Calculated properties

Calculations on defect chalcopyrite MnGa$_{2}$Se$_{4}$ (-0.5% strain applied along the [001] axis) with TPSS yield a magnetic moment of 0.71 μB per atom.